Computed values

| crystal | space group | system | method | remark | result |
|---|---|---|---|---|---|
| S-site-doped 2H-MoS2 (P63/mmc) with an atomic ratio As/(S + As) of 2.08% (7.7×10²⁰ cm⁻³) | - | layered crystal in bulk form, neutral dopant superlattice, r2SCAN+rVV10 cell parameters of the undoped host, SOC excluded | TASK on r2SCAN+rVV10 geometries | not checked against measurements | number of mobile holes per impurity atom 1 |
| ferroelectric o-phase (Pca21) Hf0.5Zr0.5O2 (001) layer between two grounded Mo (110) contacts | - | 8 cation planes thick, ordered alloy, bcc Mo strained to fit the film, abrupt single-domain model, polarization counted from cubic fluorite, with 1 O added for each outermost cation at its top interface, polarized away from the top interface, at the interface that the polarization points toward | r2SCAN+rVV10 | not checked against measurements; the film reconstructed here | film–electrode spacing, measured from the outermost cations to the first electrode plane 2.58 angstrom; rumpling of the electrode's first atomic plane 0.28 angstrom; σ_Bader (electrode half next to the interface) 0.42 e/nm²; average net Bader charge of the outermost O in the film -1.26 e; greatest out-of-plane protrusion of the film's O atoms past its interfacial cation layer 1.12 angstrom |
| hcp Ru(0001) / 4 atomic planes of bcc Ta(110) / hcp Ru(0001) junction | - | stack listed bottom to top, 11:9:11 surface unit cells, maximum strain 0.1%, twist between close-packed rows of successive crystals 5° then 5° | PBEsol | the same calculation in r2SCAN missed its lab check; an idealized interface | adhesion energy per unit area between the Ta and the upper Ru 5.50 J/m^2 |
| alpha-quartz SiO2 | P3221 | Pd substituting for Si | r2SCAN | the spin is unsure | μ_Pd in the PAW sphere at defect charge state q = -1 0.62 Bohr magnetons; μ_Pd in the PAW sphere at defect charge state q = -3 0.75 Bohr magnetons |
| H at an interstitial site in amorphous In-Ga oxide (In:Ga = 1:2 at. ratio) | - | S4 (180-atom structural model) | HSE06 + transition-state theory with r2SCAN prefactors | a learned potential made the glass; the activation energy is too high, to judge by measurements | activation energy for defect diffusion (charge +1, 100–400 °C) 1.50 eV; log10 of the Arrhenius prefactor of the diffusivity in cm²/s for charge +1 between 100 and 400 °C -1.8 |
| β-phase Si3N4(0001) with surface group densities of 6.0 nm⁻² (NH2) and 6.0 nm⁻² (NH) | - | reaction N-H* + Ta(NtBu)(NEt2)3 → N-Ta(NtBu)(NEt2)2* + HNEt2 (first ligand exchange), surface supercell of 1.50 nm² | RPBE//r2SCAN+rVV10 | not checked against measurements; includes a rearrangement after desorption | desorption energy of the volatile product -2.42 eV |
| the gas-phase ligand exchange TiCpCl3 + Al(CH3)3 → Ti(CH3)CpCl2 + Al(CH3)2Cl | - | - | ωB97M-V//ωB97X-D3(BJ) | not checked against measurements | ΔH of reaction at 298 K -16.7 kJ mol⁻¹; Gibbs free energy of the products relative to the reactants at 100 °C and 1 bar -12.8 kJ mol⁻¹; Gibbs free energy of the products relative to the reactants at 200 °C and 1 bar -12.1 kJ mol⁻¹; Gibbs free energy of the products relative to the reactants at 300 °C and 1 bar -11.6 kJ mol⁻¹; Gibbs free energy of the products relative to the reactants at 400 °C and 1 bar -11.1 kJ mol⁻¹ |
| amorphous MgAl2O4 | - | reaction Al-O + H2O → Al-OH + H-O of one molecule with one Al-O bond, at one 1.91 Å bond picked as typical, with the attacked Al bonded to 6 O, and the leaving O to 3 Al and 1 Mg at angles of 91°, 95° and 166° to the bond | PBE0-D3(BJ) on r2SCAN+rVV10 geometries | a learned potential made the glass | calculated E_LUMO − E_HOMO at Γ for the starting cell without the molecule 6.05 eV; calculated Γ-point band gap of the supercell in the pre-reaction complex 6.12 eV; calculated band gap Eg at Γ for the transition structure 6.19 eV; calculated Γ–Γ gap of the periodic cell in the product configuration 6.11 eV |
| the aqueous conversion of [TiF3(OH)(H2O)2] (distorted octahedral, singlet) to [TiF3(OH)(H2O)] (trigonal bipyramidal, singlet) | - | balanced by liquid water | ωB97M-V/SMD//B3LYP-D4 with no outer waters | not checked against measurements | standard Gibbs energy change at 25 °C 13.7 kJ mol⁻¹ |
| bixbyite In2O3 | Ia-3 | Ir substituting for In, global-minimum configuration found for each charge state | DD-r2SCAN | the supercell may bias an open shell's anisotropy; not checked against measurements | lowest diagonal component of the elastic dipole tensor in its principal axes, for charge state +1 and a Fermi level at the valence band edge (positive if it swells the crystal) -7.0 eV; second-largest principal value of the elastic dipole tensor Pij at q = +1 with the Fermi level at the valence band edge (positive sign for expansion) -6.3 eV; highest principal component of the elastic dipole tensor, P_max (charge state +1, Fermi level at the valence band maximum, positive for expansion of the host) -5.1 eV |
| ferroelectric Pca21-phase HfO2 with uncompensated V_O (1.56% of O sites) | - | (111) film at 0% biaxial strain, Hf32O63 cell, uniform polarization reversal through the tetragonal structure | r2SCAN+rVV10 | this method missed its lab check; real films switch at far lower fields | Ec,int from the path's maximum slope, forward direction 19.4 MV/cm; intrinsic Ec from the steepest slope of the path (backward) 19.7 MV/cm |
| AlH2Br on Al-terminated γ-TiAl(110) | - | - | detailed balance with unit sticking on RPBE//rev-vdW-DF2 | the same calculation in rev-vdW-DF2 missed its lab check on binding energies; a bond is so stretched that an adsorbate may be little more than its pieces | common logarithm of the desorption rate coefficient k_des in s⁻¹ at 200 °C 0.9; common logarithm of the desorption rate coefficient k_des in s⁻¹ at 300 °C 3.7; common logarithm of the desorption rate coefficient k_des in s⁻¹ at 400 °C 5.7 |
| *Si3H8 → *SiH3SiH2 + *SiH3 on NiSi(111) (Ni/Si-terminated, Si precoverage 2.6 nm⁻²) | - | A = 1.16 nm² | RPBE//rev-vdW-DF2 | not checked against measurements | surface reaction energy ΔE, each adsorbate in its own cell -0.97 eV |
| Hhfac adsorbed on Rh(111) | - | Hhfac: hexafluoroacetylacetone (enol) | rev-vdW-DF2 | this method missed its lab check | energy of adsorption (negative = exothermic) -1.90 eV; energy of formation from H2O(g), CH4(g), HF(g) and H2(g) 7.85 eV |
| D022 Ga3Hf | - | - | r2SCAN+SOC + Boltzmann transport | the same calculation in r2SCAN missed its lab check | ρa(373 K), phonon-limited 14.4 uOhm cm; electrical resistivity due to phonon scattering at 373 K, current along c 16.0 uOhm cm; phonon-limited electrical resistivity at 373 K, averaged over directions 14.9 uOhm cm |
| surface reaction CH3CHC_ads → CH2CHC_ads + H_ads on single-crystal Co(0001) | - | - | optB88-vdW//rev-vdW-DF2 | not checked against measurements | surface reaction energy ΔE, each adsorbate in its own cell 0.10 eV |
| unsupported 8-cation-layer (011) slab cleaved from ferroelectric o-HfO2 (Pca21) | - | polar axis ∥ c, biaxial strain ε = -3%, uncapped | one-shot HSE06 on r2SCAN+rVV10 orbitals and geometries | not checked against measurements | energy of the equally strained parent crystal relative to the unstrained bulk monoclinic (P21/c) phase 155.6 meV per cation |
| unsupported 8-cation-layer (011) slab cleaved from ferroelectric o-Hf0.5Zr0.5O2 (Pca21) | - | polar axis along c, alternating Hf and Zr planes, 3 HF adsorbed per 37 Å² surface cell on each side | r2SCAN+rVV10 | not checked against measurements | relative change in interlayer spacing from the bulk value for cation layers 1 and 2 (layer 1 at the positive face of the polarisation) -7.0 %; relative change in interlayer spacing from the bulk value for cation layers 2 and 3 (layer 1 at the positive face of the polarisation) 2.5 %; relative change in interlayer spacing from the bulk value for cation layers 3 and 4 (layer 1 at the positive face of the polarisation) 0.4 %; relative change in interlayer spacing from the bulk value for cation layers 4 and 5 (layer 1 at the positive face of the polarisation) 1.9 %; relative change in interlayer spacing from the bulk value for cation layers 5 and 6 (layer 1 at the positive face of the polarisation) -0.8 %; relative change in interlayer spacing from the bulk value for cation layers 6 and 7 (layer 1 at the positive face of the polarisation) 0.8 % |
| gas-phase dissociation BH2(iPr) → BH(iPr) + H | - | - | ωB97M-V//ωB97X-D3(BJ) | not checked against measurements | BDE(0 K) 4.49 eV |
| reduced-density amorphous InGaZnO4 (ρ = 5.53 g cm⁻³) | - | H atom (of a hydroxyl; nearest O at 1.021 and 1.56 Å; its O has Ga at 1.90 Å (which has 4 O), Ga at 1.97 Å (6 O)) at interstitial H (charge -1; as a hydroxyl; nearest metals Ga at 2.4 Å, Ga at 2.5 Å, Zn at 2.5 Å, Zn at 2.7 Å and In at 2.9 Å) | HSE06 on r2SCAN geometries | such values missed their lab check, which had only other elements; a learned potential made the glass; metals trap two of the electrons, and in HSE06 such forms are almost never as stable as charge +1; includes a lasting rearrangement of the glass | ²H QCC (C_Q) 0.148 MHz; EFG asymmetry parameter η 0.18 |
| the gas-phase ion-pair formation e⁻ + Mo(CO)5(N2) → Mo(CO)5⁻ + N2⁺ + e⁻ | - | - | r2SCAN-D4//ωB97X-D3(BJ) | not checked against measurements | thermodynamic threshold (T = 0 K) 14.34 eV |
| H2F3⁻-induced splitting of SiF3-OSiH3 (SiO2 model cluster) at its Si–O bond under aqueous conditions | - | plus 3 explicit H2O, etchant conc. 1 M, proceeding associatively | B3LYP-D4/C-PCM | this method missed its lab check | Gibbs free energy at 25 °C of the upper point relative to the lower point (points taken from the ωB97M-V barrier) 26.8 kJ mol⁻¹ |
| bare RuAl(110) surface | - | surface Ru atom (bonded to H, 6 Al and 4 Ru, and to C of the adsorbate; 0.1 Å above the adsorbate-free surface's top heavy atom) beside reacted SiHMe3 (split into C2H6Si (on Ru), H (on Ru) and CH3 (on Ru)), 1.00 nm⁻² coverage | PBEsol ΔSCF on r2SCAN+rVV10 geometries | its lab check passed, but had no case like this; other products may be lower | ΔBE(Ru 3d5/2) vs. the substrate peak 0.12 eV |
| Si | - | In-Au pair (In(Si)–Au(Si)), spin magnetic moments of 1 and 2 μB in charge states +1 and 0, respectively | HSE06 | the spin is unsure; such energies were too low in their lab check | vertical PL energy, conduction band electron captured by the defect at q = +1 0.85 eV; vertical optical ionization energy, electron to the conduction band, initial charge state 0 1.00 eV; Eem^vert (h⁺ capture, initial q = 0) 0.14 eV; E_opt (vertical), hole photoionization to the valence band from charge +1 0.29 eV |
| gaseous ZrMeF⁻ | - | doublet, anion of: fluoro(methyl)zirconium | ωB97M-V//ωB97X-D3(BJ) | - | electronic energy of the quartet relative to the doublet 0.45 eV |
| gas-phase dissociative ionization e⁻ + ZnMe2 → ZnMe⁺ + CH3 + 2 e⁻ | - | - | PBE0-D3(BJ)//ωB97X-D3(BJ) | not checked against measurements | thermodynamic threshold (T = 0 K) 10.35 eV |
| reaction Ru(acac)* + O* → Ru(CH3C(O)CHC(CH2)O)* + OH* on Ru(10-15) | - | acac: acetylacetonate | rev-vdW-DF2 | this method missed its lab check | ΔE‡ from the separately adsorbed reactants 1.39 eV |
| O vacancy in the near-interface region of SiO2 on strained Si0.75Ge0.25(001) (matched to Si) | - | 0.9 Å into the Si0.75Ge0.25 from interface 1, total charge +1, reaction: Si-H-Si → Si-Si + H on a nearby anion | HISS + transition-state theory with a kT/h prefactor | one path at one site in one model; not checked against measurements | base-10 logarithm of the zero-point-corrected forward rate in s⁻¹ at 125 °C -11.5; base-10 logarithm of the zero-point-corrected forward rate in s⁻¹ at 400 °C -1.3; base-10 logarithm of the reverse rate constant (s⁻¹) including zero-point energy at 125 °C 0.8; base-10 logarithm of the reverse rate constant (s⁻¹) including zero-point energy at 400 °C 6.0 |
| Al2Cu | I4/mcm | free-standing [110] NW (diameter 0.8 nm), 30 atoms per unit cell, composition Al20Cu10 | PBEsol on rescaled r2SCAN geometries | this method missed its lab check on elements' work functions | electron work function 4.21 eV |
| SnO2 (P42/mnm) with P on 4.17% of the Sn sites (1.1×10²¹ cm⁻³) | - | periodic array of neutral dopants, at the undoped r2SCAN lattice, no spin-orbit coupling | LAK on r2SCAN geometries | the same calculation in HSE06 missed its lab check | calculated doping-induced band gap change between the host-like band edges -0.354 eV |
| reaction Ir(EtCp)(CO)* → Ir(CO)* + (EtCp)* on Ir(111) | - | - | optB88-vdW//rev-vdW-DF2 | the same calculation in rev-vdW-DF2 missed its lab check | intrinsic activation energy of the surface step, from the adsorbed reactant 0.74 eV |
| threefold-coordinated Si atom (Si_2O≡Si•) near the interface of Al-doped HfO2/SiO2 on Si(001) | - | 0.5 Å into the Si from interface 1, the upper (001) face of Si against SiO2, total charge 0, reaction: Si• + H2 → Si-H + H | HSE06 | one path at one site in one model; this method missed its lab check | initial-state energy, EIS, with the lone neutral dangling bond and H2 in the gas phase as the energy zero 0.11 eV; TS energy referenced to the separated reactants, neutral dangling bond and gas-phase H2 1.02 eV; formation energy of the final state from the neutral dangling bond and gas-phase H2 0.99 eV; reaction energy ΔEr with non-interacting reactants and non-interacting products 0.89 eV |